Computed values

2H-moly disulfide, Si interstitial / DD-RSH-CAM / nearest-neighbor Si-S distance (charge state -2): 1.94 Å